First-principles data

formula, space group, system, method, remark, result
HfO2 in the amorphous state, -, "reaction Hf-O + HCl → Hf-Cl + H-O of one molecule with one Hf-O bond, one representative scissile bond (2.12 Å), attacked Hf centre bound to 6 O, leaving-group O bound to 4 Hf at 89°, 102° and 137° to the scissile bond", PBE0-D3(BJ) on r2SCAN+rVV10 geometries, the same calculation in r2SCAN+rVV10 missed its lab check on reaction energies; a learned potential made the glass; other bonds change too; the search is unsure in glasses with a metal; the molecule falls apart with no barrier, "reaction energy (from the free gas and the empty glass, negative if favourable) 1.51 eV"
InGaZnO4 quenched into the amorphous state at 270 K ps⁻¹, -, "O atom (bonded to 1 In, 1 Ga and 2 Zn at 1.84 to 2.46 Å), pristine, quenched model 2", r2SCAN with semicore states, such values missed their lab check; a learned potential made the glass, quadrupole coupling C_Q of ¹⁷O 2.94 MHz
silicon carbide, F-43m, "As substituting for Si at an intrinsic stacking fault (ISF) on (111), charge state +1", HSE06 on r2SCAN geometries (VASP), not checked against measurements; uncertain by about 0.01 eV from the potential step across the fault, "segregation energy (on the site nearest the fault plane, negative if bound, from the side of the polar fault on which the guest's energy is lower) 0.142 eV; segregation energy (on the lowest site near the fault, negative if bound, from the side of the polar fault on which the guest's energy is lower) 0.029 eV"
amorphous Al2O3 with 7.2 OH per nm², -, "O atom (bonded to C, and to Al of the surface) of intact adsorbed RuCpEt(CO)2, coverage 0.90 per nm²", HSE06 ΔSCF on r2SCAN+rVV10 geometries, "not checked against measurements; one small patch, and a learned potential made the glass; the surface is metastable, as it has a lower form", core-level O 1s binding-energy shift (relative to O bonded to C in gaseous RuCpEt(CO)2) 0.10 eV